1. Al₃P₂As (space group I4̄m2), (100)-oriented surface, 5.9 Å thick film: DFT-PBE CBM depth below vacuum 5.1 eV
2. ordered Ge₀.₂₅Si₀.₇₅ (space group P4̄m2), B-for-Si substitution (B_Si) (next to 4 Si), 1-in-24 replacement: DFT-r2SCAN (remark: doubtful) substitutional energy 0.7 eV
3. ordered Mg₀.₆Zn₀.₄O (space group C2/m), (100)-oriented surface, 4.3 Å thick film: DFT (LDA) surface energy per unit area 2.9 J/m²
4. ordered Ge₀.₅Si₀.₅C (space group P3m1), neutral C vacancy defect (Vac_C) (next to 4 Ge), -1% biaxial strain in the (0001) plane, 32-atom supercell: DFT (LDA) (remark: doubtful) cell spin magnetic moment 0.386 Bohr magnetons, max. atomic spin moment m_s 0.058 Bohr magnetons
5. Ga₆Te₅Se, two-dimensional structure: revPBE+D3(BJ) (remark: doubtful: it includes the strain energy of another functional's geometry) mixing enthalpy ΔH_mix with respect to GaSe and GaTe in the same 2D structure 4.826 meV per atom
6. CoAg (space group R3̄m), (112̄0)-oriented surface, 6.8 Å thick film: DFT-PBE average nearest-neighbor distance 2.505 Å, geometric slab thickness excluding atomic radii 5.741 Å, min. internuclear distance 2.266 Å
7. HfPtS₂Se₂ (space group Imm2), (110)-oriented surface, 5.3 Å thick film: DFT-PBE average nearest-neighbor distance 2.423 Å, geometric slab thickness excluding atomic radii 3.346 Å, min. internuclear distance 2.382 Å
8. AlBN₂ (space group P3m1), neutral B vacancy defect (Vac_B) (site 2 of 2), biaxial ε_∥ = -2%, (0001) plane in the ordered lattice's basis, cell size 32 atoms, μ_i at pure-element values: DFT-r2SCAN (remark: doubtful: it includes the strain energy of another functional's geometry) ΔE_f 7.2 eV
9. Cu₃Se₂ (space group P4̄2₁m): DFT-PBE (remark: doubtful: the average over energy may be far from the value at the Fermi level itself, and can even change the other way) density of states within about 0.4 eV of the Fermi energy 0.552 states/eV per atom
10. diamond cubic Si (space group Fd-3m), (001) surface, 21.8 Å film, hydrogen-capped: PET-MAD-S 1.6 (machine-learned potential) surface formation energy with respect to the bulk and H₂ molecules 0.604 J/m²
11. AuCu₃ (space group R3̄m): DFT-PBEsol density of states within about 0.2 eV of the Fermi energy 0.303 states/eV per atom, Fermi-surface average of v_F 10.58 10⁵ m/s
12. hexagonal close-packed elemental lead, (0001)-oriented surface, 11.7 Å thick film: DFT-PBE surface energy per unit area 0.2 J/m² [lab value: Pb (Fm-3m): mean surface energy 0.56 J/m² (generally measured just below melting point)]
13. CrBr₂Cl, two-dimensional structure: DFT-PBEsol (remark: doubtful: the cell and its end members may not have kept one structure) mixing enthalpy ΔH_mix with respect to CrCl₃ and CrBr₃ in the same 2D structure 2.887 meV per atom
14. CdHgSSe (space group R3m), (112̄0)-oriented surface, 6.4 Å thick film: DFT-PBEsol average nearest-neighbor distance 2.515 Å, geometric slab thickness excluding atomic radii 4.661 Å, min. internuclear distance 2.467 Å
15. ordered Hf₀.₅Zr₀.₅O₂ (space group Pc), (010)-oriented surface, 10.1 Å thick film: DFT-PBEsol surface energy per unit area 1.9 J/m²
16. molybdenum mononitride (space group P6₃/mmc), neutral Mo vacancy defect (Vac_Mo) (site 1 of 2), 32-atom simulation cell: DFT-PBE density of states within about 0.4 eV of the Fermi energy 0.398 states/eV per atom